1. Al3GaP4 [P-43m], uniaxial [001] strain of +0.75%: DFT (PBEsol) energy relative to the unstrained cell 0.315 meV/atom, uniaxial stress, positive in tension 0.657 GPa
2. wurtzite GaN, (11-20)-plane biaxial strain: +3.6%, cell clamped out of plane: GFN1-xTB (tight binding) energy relative to the unstrained cell 22.59 meV/atom, mean in-plane stress, positive in tension 7.147 GPa
3. HgZn3Se2Te2 [P3m1], +1.5% biaxial strain in the (0001) plane: PET-OMAD-S (machine-learned potential) energy relative to the unstrained cell 3.030 meV/atom, mean in-plane stress, positive in tension 1.193 GPa
4. La3Sn4 [Cmcm], uniaxial [010] strain of -2.25%: MACE-MPA-0 (machine-learned potential) energy relative to the unstrained cell 3.690 meV/atom, uniaxial stress, positive in tension -1.713 GPa
5. Cd5S3Se2 [Cm], -1.5% equibiaxial strain in (001): PET-OMAD-S (machine-learned potential) energy relative to the unstrained cell 2.130 meV/atom, mean in-plane stress, positive in tension -0.882 GPa
6. AgAlPt3O8 [R3m], -2% equibiaxial strain in (0001): MACE-MPA-0+D3(BJ) (machine-learned potential) energy relative to the unstrained cell 8.208 meV/atom, mean in-plane stress, positive in tension -5.630 GPa
7. SnSi3Ge4 [Amm2], +2.4% equibiaxial strain in (001): DFT (PBEsol) energy relative to the unstrained cell 9.512 meV/atom, mean in-plane stress, positive in tension 2.748 GPa
8. TaNbO5 [Pm], (001)-plane biaxial strain: +1.6%, cell clamped out of plane: PET-OMAD-S (machine-learned potential) energy relative to the unstrained cell 11.24 meV/atom, mean in-plane stress, positive in tension 7.875 GPa
9. Ge3Si [R3m], -2.4% equibiaxial strain in (11-20): GFN1-xTB (tight binding) energy relative to the unstrained cell 12.01 meV/atom, mean in-plane stress, positive in tension -3.300 GPa
10. rocksalt PbTe, uniaxial [001] strain of +2.4%: DFT-LDA energy relative to the unstrained cell 7.248 meV/atom, uniaxial stress, positive in tension 2.839 GPa
11. Ga3Al3As5Sb [P3m1], +1.5% equibiaxial strain in (10-10): GFN1-xTB (tight binding) energy relative to the unstrained cell 3.340 meV/atom, mean in-plane stress, positive in tension 1.527 GPa
12. WSSe, sheet, +4% uniaxial strain along a shortest lattice vector: GFN1-xTB (tight binding) energy relative to the unstrained cell 14.76 meV/atom, uniaxial stress, positive in tension 3.684 N/m
13. CaCu5-type YCu5, -0.5% equibiaxial strain in (0001): PET-OMat-S (machine-learned potential) energy relative to the unstrained cell 0.397 meV/atom, mean in-plane stress, positive in tension -0.876 GPa
14. GaAlP2 [P-4m2], +3% [100] uniaxial strain, lateral dimensions fixed: DFT (PBEsol) energy relative to the unstrained cell 8.316 meV/atom, uniaxial stress, positive in tension 4.446 GPa
15. Hf2ZrNbO8 [P-4m2], uniaxial [110] strain of -0.75%: MACE-MPA-0 (machine-learned potential) energy relative to the unstrained cell 0.851 meV/atom, uniaxial stress, positive in tension -3.212 GPa
16. Si2CN4 [Aea2], -1.2% biaxial strain in the (001) plane: DFT (PBEsol) energy relative to the unstrained cell 4.991 meV/atom, mean in-plane stress, positive in tension -4.023 GPa
17. Pb2AlNbO6 [P4/mmm], +2% equibiaxial strain in (001): DFT (PBE) energy relative to the unstrained cell 8.893 meV/atom, mean in-plane stress, positive in tension 5.761 GPa
18. Sn2Mo2N5F5 [Pm], +2.25% shear strain between [001] and [010]: DFT (PBEsol) (remark: doubtful: the cells may differ in a second way, such as a distortion that only some of them made, so their differences needn't come from the stated change) energy relative to the unstrained cell -19.71 meV/atom, shear stress 0.465 GPa
19. Cr3MnSi4 [R3], +1.6% equibiaxial strain in (0001): MACE-MPA-0 (machine-learned potential) energy relative to the unstrained cell 7.211 meV/atom, mean in-plane stress, positive in tension 5.714 GPa
20. GeSi5C2 [R3m], +1% equibiaxial strain in (0001): DFT (PBEsol) (remark: doubtful) energy relative to the unstrained cell 1.031 meV/atom
21. Cd2Zn6S5Se3 [P3m1], +0.5% equibiaxial strain in (11-20): Stillinger-Weber (force field) energy relative to the unstrained cell 0.460 meV/atom, mean in-plane stress, positive in tension 0.662 GPa
22. In2CrO6 [P-31m], uniaxial [0001] strain of +3%: MACE-MPA-0+D3(BJ) (machine-learned potential) energy relative to the unstrained cell 4.807 meV/atom, uniaxial stress, positive in tension 4.354 GPa
23. AgCu3Ni2Sn2 [Amm2], -1.5% equibiaxial strain in (010): PET-MAD-S 1.6 (machine-learned potential) energy relative to the unstrained cell 2.443 meV/atom, mean in-plane stress, positive in tension -1.712 GPa
24. NbZr2O6 [P-3m1], (0001)-plane biaxial strain: +3.6%, cell clamped out of plane: PET-OMat-S (machine-learned potential) energy relative to the unstrained cell 41.56 meV/atom, mean in-plane stress, positive in tension 15.75 GPa